Calculated properties

At the DFT (PBE) level, GeSi2O6 (No. 5) (+2% biaxial strain in the (001) plane) shows an energy relative to the unstrained cell of 2.081 meV/atom and a mean in-plane stress, positive in tension of 1.441 GPa.
At the MACE-MPA-0 (machine-learned potential) level, a sheet of VNbS4 (-2% uniaxial strain along a shortest lattice vector) shows an energy relative to the unstrained cell of 3.861 meV/atom and a uniaxial stress, positive in tension of -2.043 N/m.
At the SevenNet-l3i5 (machine-learned potential) level, HfTiNbN3 (No. 107) (+1% uniaxial strain along [110], other dimensions held) shows an energy relative to the unstrained cell of 1.661 meV/atom and a uniaxial stress, positive in tension of 4.790 GPa.
At the DFT (PBE) level, Pb5Sn5S6Te4 (No. 8) (+1.2% biaxial strain in the (100) plane) shows an energy relative to the unstrained cell of 2.143 meV/atom and a mean in-plane stress, positive in tension of 0.917 GPa.
According to DFT (PBEsol), β-gallia (No. 12) (+1% biaxial strain in the (100) plane) has an energy relative to the unstrained cell of 1.452 meV/atom and a mean in-plane stress, positive in tension of 2.303 GPa.
According to DFT (PBE), zinc-blende SiSn (+2% uniaxial strain along [111]) has an energy relative to the unstrained cell of 3.696 meV/atom and a uniaxial stress, positive in tension of 2.118 GPa.
According to SevenNet-l3i5+D3(BJ) (machine-learned potential), Ga8Te3Se3S2 (No. 6) (+2.25% shear strain between [100] and [010]) has an energy relative to the unstrained cell of 0.738 meV/atom and a shear stress of 0.409 GPa.
At the PET-MAD-S 1.6 (machine-learned potential) level, KMgSb (No. 129) (-3% biaxial strain in the (001) plane) shows an energy relative to the unstrained cell of 9.637 meV/atom and a mean in-plane stress, positive in tension of -1.708 GPa.